Ge5SiSn6 (space group P3m1), neutral V_Ge (site 2 of 5), supercell size: 36 atoms
functional: HSEsol
DOS within ~0.4 eV of E_F: 0.173 states/eV per atom